DFT results

At the HSE06 level, MnFeS3 in P21/m shows a density of states N(E) averaged over approximately EF ± 0.2 eV of 0.245 states/eV per atom, a degree of spin polarisation around EF of 73.33 % and a maximum local spin moment of 3.531 Bohr magnetons.
According to SOGGA, the (110) surface of Mg8Pt2Ni in C2/m (8.5 Å film) has a density of states N(E) averaged over approximately EF ± 0.2 eV of 0.428 states/eV per atom.
According to LDA, a (0001) film of Ti2W3 (about 9 Å thick ({111} on the underlying cubic axes), with Al for the outermost Ti) has a density of states N(E) averaged over approximately EF ± 0.2 eV of 1.060 states/eV per atom.
At the r2SCAN level, a freestanding sheet of VPtSe₃Te in Pm, No. 6 (2 layers) shows a density of states N(E) averaged over approximately EF ± 0.2 eV of 0.124 states/eV per atom, a degree of spin polarisation around EF of 23.16 % and a maximum local spin moment of 1.367 Bohr magnetons.